Calculations on Bi on Si's site in 4H-SiC [P63mc] (4H polytype, hexagonal (h) Si site, charge +1, no free-carrier scattering, 1e20 defects/cm³, averaged over directions) with HSE06 (partly with r2SCAN force constants) + T-matrix and Boltzmann transport (remark: the same calculation in r2SCAN missed its lab check on dopants that give free carriers; from a small supercell, whose images affect the defect strongly) yield a lattice thermal conductivity κ_L at 300 K in the mass-only approximation for defect scattering of 139 W/mK.